Computed values

We ran r2SCAN+D3 on S8SeTa3 (space group P2_1/m, #11) and found that its E_form is -0.90 eV atom⁻¹.